Simulation summary

GGA-PBEsol gives AgBa₂NaBr₆ in R3 a mean atomic volume of 33.5 Å^3/atom. HSE06+BSE predicts that ordered Ga₀.₂₅Al₀.₇₅N in Cm (under biaxial strain of -1.5% in the (001) plane) has a BSE refractive index at 589 nm of 2.254. r2SCAN meta-GGA gives AlGa₃BP₅ in Imm2 a computed VBM–CBM gap of 0.95 eV. PET-OMAD-S (machine-learned potential) predicts that 2H-CuGaO2 in P63/mmc has a lattice thermal conductivity at room temperature, averaged over x, y and z of 16.90 W m⁻¹ K⁻¹, a lattice thermal conductivity perpendicular to the c axis at room temperature of 14.72 W m⁻¹ K⁻¹, a lattice thermal conductivity in the c direction at room temperature of 21.26 W m⁻¹ K⁻¹ and a mean phonon thermal conductivity κ_ph at room temperature, excluding phonon-isotope scattering of 17.16 W m⁻¹ K⁻¹. PET-MAD-S 1.6 (machine-learned potential) gives AgCu2AsTe4 in I-42m a bulk elastic modulus of 49 GPa. r2SCAN meta-GGA predicts that FeInCl₆ in P1̄ has an average electron effective mass of 2.45 m0. r2SCAN meta-GGA gives Ga₄InN₃As₂ in R3m a heat of formation of -0.18 eV/atom. GGA-PBEsol predicts that Mg2HgZn5Se8 in P3m1 has a bulk elastic modulus of 57 GPa.